First-principles data

compound, case, theory, remark, lowest harmonic frequency in the band [cm-1], position of the band's highest-lying mode in the harmonic approximation [cm-1]
α-cristobalite SiO2(101) with 4.9 single silanols per nm², "band of the symmetric C-H stretch of CH3 bonded to O (3 modes per cell) at the reacting site after the step Hf-O-H* + Ti(OMe)4 → Hf-O-Ti(OMe)3* + MeOH (earlier: HfCl4 binds at O-H and loses Cl as HCl, then H2O replaces the grafted group's Cl with OH, releasing HCl (three times)), 1.6 nm² cell", r2SCAN+rVV10, such values missed their lab check in r2SCAN+rVV10; the product may have lower forms, 2984, 3000